Simulation summary

## ordered Ge₀.₂₅Si₀.₇₅C [P3m1], +1.5% biaxial strain in the (0001) plane, other dimensions held
PET-MAD-S 1.6 (machine-learned potential) results
energy relative to the unstrained structure: 8.183 meV atom⁻¹
average in-plane normal stress (+ tensile, − compressive): 7.880 GPa

## ordered SrHf₀.₅Ti₀.₅O₃ [Amm2], +3% biaxial strain in the (001) plane, other dimensions held
PET-OMat-S+D3(BJ) (machine-learned potential) results
energy relative to the unstrained structure: 25.66 meV atom⁻¹
average in-plane normal stress (+ tensile, − compressive): 9.650 GPa

## Al1 Sn2 [I4/mmm], -4.5% uniaxial strain along [110], other dimensions held
SevenNet-l3i5 (machine-learned potential) results
energy relative to the unstrained structure: 9.173 meV atom⁻¹
uniaxial tensile stress (negative in compression): -2.841 GPa

## Bi2 Ge1 Te4, two-dimensional crystal, +2% biaxial strain in its plane
vdW-DF-cx results
energy relative to the unstrained structure: 6.535 meV atom⁻¹
average in-plane stress (tensile positive): 2.129 N/m